At the SevenNet-0 (machine-learned potential) level, NaInF4 (space group R-3m) shows a bulk modulus K of 58 GPa.